MgScNi [P4/mmm], neutral O interstitial, 24-atom cell / GGA-PBEsol / DOS within ~0.4 eV of E_F 0.604 states/eV per atom
VCr3Mo2Ge2 [C2] / GGA-PBEsol / DOS within ~0.4 eV of E_F 0.644 states/eV per atom / alloy formation enthalpy from the R32 parent compounds Cr₃Mo₃Ge₂ and V₃Cr₃Ge₂ -2.830 meV atom⁻¹
hexagonal Zr₅Sn₃Si [P6₃/mcm], neutral silicon-on-tin antisite defect (SiSn), 36-atom supercell / r2SCAN+SOC / DOS within ~0.4 eV of E_F 0.550 states/eV per atom
rhombohedral Co₃GaN [R3̄m], phosphorus at the nitrogen position (PN), 1 in every 7 substituted / GGA-PBEsol / DOS within ~0.4 eV of E_F 0.954 states/eV per atom / total spin magnetic moment of the cell 0.000 μ_B / highest spin moment of any atom 0.000 μ_B / spin polarisation near the Fermi level -0.44 %
monoclinic LaY₅As₃P₃ [Cm] / AM05 / DOS within ~0.4 eV of E_F 0.136 states/eV per atom
rhombohedral Sc₂Fe₃Ir [R3̄m], neutral iron-on-scandium antisite defect (FeSc), 24-atom supercell / r2SCAN meta-GGA / DOS within ~0.4 eV of E_F 0.493 states/eV per atom / spin polarisation near the Fermi level -20.82 % / total spin magnetic moment of the cell 31.23 μ_B / highest spin moment of any atom 3.226 μ_B
tetragonal Mg₂PdAu₄Zn [P4/mmm], indium at the gold position (InAu), 1 in every 16 substituted / r2SCAN meta-GGA (remark: doubtful) / DOS within ~0.4 eV of E_F 0.275 states/eV per atom
Y4SiGeS2 [I-4m2], As substituting for Ge, 1 in 4 / HSE06 hybrid DFT / DOS within ~0.4 eV of E_F 0.121 states/eV per atom
cubic PdRh₂Se₄ [Fd3̄m] / HSE06 hybrid DFT / DOS within ~0.4 eV of E_F 0.394 states/eV per atom
La2Pd3RuGe4 [P-4m2], neutral Ru-on-Pd antisite (5-fold site), 30-atom cell / optB88-vdW / DOS within ~0.4 eV of E_F 0.535 states/eV per atom
cubic Co₇Ga [Fm3̄m], zinc at the gallium position (ZnGa), 1 in every 4 substituted / r2SCAN meta-GGA / DOS within ~0.4 eV of E_F 0.802 states/eV per atom / spin polarisation near the Fermi level -66.53 % / total spin magnetic moment of the cell 48.41 μ_B / highest spin moment of any atom 1.942 μ_B
monoclinic Zr₄NiPtGe₂Si₂ [Cm] / GGA-PBEsol / DOS within ~0.4 eV of E_F 0.499 states/eV per atom / G_VRH 81.56 GPa / E_Hill 210.1 GPa / frequency of the highest optical mode at Γ in the computed cell 413.2 1/cm / alloy formation enthalpy from the C2/m parent compounds Zr₂NiGeSi and Zr₂PtGeSi 5.794 meV atom⁻¹ / Poisson's ratio (Voigt–Reuss–Hill average) 0.288
MnIr3 [I4/mmm] / r2SCAN meta-GGA / DOS within ~0.4 eV of E_F 0.810 states/eV per atom / highest spin moment of any atom 3.582 μ_B
tetragonal Ni₂GaO₄ [I4₁/amd], germanium at the gallium position (GeGa), 1 in every 4 substituted / HSE06 hybrid DFT / DOS within ~0.4 eV of E_F 0.181 states/eV per atom / spin polarisation near the Fermi level 100 % / total spin magnetic moment of the cell 13 μ_B / highest spin moment of any atom 1.550 μ_B
Mg4Ru2IrAu [C2/m] / HSE06 hybrid DFT (remark: doubtful: the average over energy may be far from the value at the Fermi level itself, and can even change the other way) / DOS within ~0.4 eV of E_F 0.442 states/eV per atom
Y6SbP2Se3 [P-1] / HSE06 hybrid DFT / DOS within ~0.4 eV of E_F 0.274 states/eV per atom